Simulation summary

## orthorhombic ordered Ba0.5Sr0.5AgP [Pmma]
HSEsol results
net magnetic moment μ: 0.0 μB per atom

## tetragonal TiCu2Cs2S4 [P42/mcm]
GGA-PBE results
net magnetic moment μ: 0.0 μB per atom

## monoclinic PdK2Br2Cl2 [C2]
r²SCAN results
net magnetic moment μ: 0.0 μB per atom

## rhombohedral Ti2PTe2 [R-3m]
GGA-PBE results
net magnetic moment μ: 0.0 μB per atom

## orthorhombic Au2Lu5Te2 [Cmce]
r2SCAN+rVV10 results
net magnetic moment μ: 0.0 μB per atom

## tetragonal RuV2B2 [P4/mbm]
r²SCAN results
net magnetic moment μ: 0.1 μB per atom

## monoclinic TaSiCl8 [Pm]
r2SCAN+rVV10 results
net magnetic moment μ: 0.0 μB per atom

## tetragonal NaCsTe [P4/nmm]
r2SCAN+rVV10 results
net magnetic moment μ: 0.0 μB per atom

## ZrGeTe [P4/nmm]
r²SCAN results
net magnetic moment μ: 0.0 μB per atom

## trigonal CoCrSb2 [P-3m1]
r²SCAN results
net magnetic moment μ: 0.9 μB per atom

## cubic Th3P4-type titanium(IV) nitride
GGA-PBE results
net magnetic moment μ: 0.0 μB per atom

## orthorhombic Lu4O4TeSe [Cmmm]
rev-vdW-DF2 results
net magnetic moment μ: 0.0 μB per atom

## tetragonal Sn3CuY4 [I-42m]
r²SCAN results
net magnetic moment μ: 0.0 μB per atom

## orthorhombic ReCa2GeC [Pnma]
GGA-PBE results
net magnetic moment μ: 0.0 μB per atom

## monoclinic WCrMn3N5 [P21]
r2SCAN+rVV10 results
net magnetic moment μ: 0.2 μB per atom

## Y2NiReO6 [P21/c]
r²SCAN results
net magnetic moment μ: 0.1 μB per atom